Calculated properties

crystal	symmetry	system	method	remark	result
B4C (boron carbide)	Cm, no. 8	Cr_i, in the growth that favours it most, with chemical potentials relative to the elements of -0.74 eV for Cr	r²SCAN with HSE06 band edges	a lower state may be missing; not checked against measurements	formation energy E_f of the defect with charge +1 for a Fermi level at the top of the valence band 3.88 eV; formation energy E_f of the defect with charge 0 for a Fermi level at the top of the valence band 5.58 eV; formation energy E_f of the defect with charge -1 for a Fermi level at the top of the valence band 8.50 eV; formation energy E_f of the defect with charge -2 for a Fermi level at the top of the valence band 11.78 eV; formation energy E_f of the defect with charge -3 for a Fermi level at the top of the valence band 15.66 eV; energy of defect formation with the Fermi level at the gap centre 5.58 eV
reaction N2H4* → 2 NH2* on Mo(110) precovered with 1.1 PhEt per nm²	-	1.75 nm² cell, PhEt: ethylbenzene	RPBE//rev-vdW-DF2	any barrier to entering the layer is left out	transition-state level on the energy profile, with the gas-phase reactant as zero -0.39 eV